First-principles data

Within HSE06, tetragonal SnSi7 (space group P-4m2) is found to have a calculated Eg (direct) of 0.929 eV.